First-principles data

| compound | space group | method | result | expt. |
|---|---|---|---|---|
| BaAcAsTe | R3m | r²SCAN+rVV10 shifted to the HSE06 gap | refractive index at long wavelengths 2.77; electronic permittivity 7.65; refractive index at 589 nm 3.17; birefringence at long wavelengths 0.050; birefringence at 589 nm 0.005; onset of direct absorption at 1 per μm 1.62 eV | - |
| Li3AlAs2 | Ibam | r²SCAN shifted to the HSE06 gap | refractive index at long wavelengths 2.84; electronic permittivity 8.06; refractive index at 589 nm 3.19; birefringence at long wavelengths 0.163; birefringence at 589 nm 0.215; onset of direct absorption at 1 per μm 2.46 eV | - |
| B3S3Br3 | P21/c | r²SCAN+rVV10 shifted to the HSE06 gap | refractive index at long wavelengths 1.94; electronic permittivity 3.76; refractive index at 589 nm 2.00; birefringence at long wavelengths 0.292; birefringence at 589 nm 0.327; Abbe number 22 | - |
| Na2GeTeS4 | I-4 | r²SCAN shifted to the HSE06 gap | refractive index at long wavelengths 2.56; electronic permittivity 6.56; refractive index at 589 nm 2.83; birefringence at long wavelengths 0.562; birefringence at 589 nm 0.774; onset of direct absorption at 1 per μm 2.72 eV | - |
| NaCu2AsSe4 | I-42m | r²SCAN shifted to the HSE06 gap | refractive index at long wavelengths 3.12; electronic permittivity 9.72; refractive index at 589 nm 2.72; birefringence at long wavelengths 0.066; birefringence at 589 nm 0.593; onset of direct absorption at 1 per μm 1.29 eV | - |
| LaPaN2Te | I4mm | r²SCAN shifted to the HSE06 gap+SOC | refractive index at long wavelengths 3.03; electronic permittivity 9.15; refractive index at 589 nm 3.55; birefringence at long wavelengths 0.216; birefringence at 589 nm 0.321; onset of direct absorption at 1 per μm 1.85 eV | - |
| Ba6Gd2W3O18 | R-3m | r²SCAN shifted to the HSE06 gap | refractive index at long wavelengths 2.09; electronic permittivity 4.35; refractive index at 589 nm 2.14; birefringence at long wavelengths 0.044; birefringence at 589 nm 0.048; Abbe number 28 | - |
| Sc2O3 | R-3c | r²SCAN shifted to the HSE06 gap | refractive index at long wavelengths 1.99; electronic permittivity 3.97; refractive index at 589 nm 2.03; birefringence at long wavelengths 0.063; birefringence at 589 nm 0.068; Abbe number 40 | Sc2O3 (Ia-3): refractive index = 1.88 (at 550 nm), electronic permittivity = 4 (square of refractive index) |
| CsNdGeI6 | P312 | r²SCAN+rVV10 shifted to the HSE06 gap | refractive index at long wavelengths 2.09; electronic permittivity 4.36; refractive index at 589 nm 2.22; birefringence at long wavelengths 0.048; birefringence at 589 nm 0.082; Abbe number 11 | - |
| Ta3SeI7 | P63mc | r²SCAN+rVV10 shifted to the HSE06 gap | refractive index at long wavelengths 2.85; electronic permittivity 8.14; refractive index at 589 nm 2.82; birefringence at long wavelengths 0.302; birefringence at 589 nm 0.523; onset of direct absorption at 1 per μm 1.35 eV | - |
| CuFe5(PO4)6 | R3 | r²SCAN+U shifted to the HSE06 gap | refractive index at long wavelengths 1.99; electronic permittivity 3.97; refractive index at 589 nm 2.54; birefringence at long wavelengths 0.022; birefringence at 589 nm 0.114; onset of direct absorption at 1 per μm 2.14 eV | - |
| AgBePO4 | I-4 | r²SCAN shifted to the HSE06 gap | refractive index at long wavelengths 1.67; electronic permittivity 2.79; refractive index at 589 nm 1.69; birefringence at long wavelengths 0.003; birefringence at 589 nm 0.003; Abbe number 68 | - |
| ordered GeTe0.5Se0.5 | R-3m | r²SCAN shifted to the HSE06 gap | refractive index at long wavelengths 7.15; electronic permittivity 51.2; refractive index at 589 nm 4.24; birefringence at long wavelengths 0.113; birefringence at 589 nm 0.040; onset of direct absorption at 1 per μm 0.55 eV | - |
| CsTa3O6(SeO3)2 | P-3m1 | r²SCAN shifted to the HSE06 gap | refractive index at long wavelengths 1.94; electronic permittivity 3.78; refractive index at 589 nm 1.99; birefringence at long wavelengths 0.169; birefringence at 589 nm 0.189; Abbe number 27 | - |
| K2SiH5F | I4mm | r²SCAN shifted to the HSE06 gap | refractive index at long wavelengths 1.61; electronic permittivity 2.59; refractive index at 589 nm 1.64; birefringence at long wavelengths 0.029; birefringence at 589 nm 0.034; Abbe number 36 | - |
| K2LiAsO4 | C2/m | r²SCAN shifted to the HSE06 gap | refractive index at long wavelengths 1.61; electronic permittivity 2.58; refractive index at 589 nm 1.62; birefringence at long wavelengths 0.010; birefringence at 589 nm 0.010; Abbe number 58 | - |